DFT results

Mg2TiAl in F222, #22; DFT-LDA (remark: doubtful: it relaxed to a cell whose proportions differ from the given one's by over 8%); mixing energy relative to Ti3Al and Mg3Al in the I4/mmm structure 173.7 meV/atom
Mg5TiAl2 in C222, #21; PBEsol+SOC (remark: doubtful: it includes the strain energy of another functional's geometry); mixing energy relative to Ti3Al and Mg3Al in the I4/mmm structure 72.17 meV/atom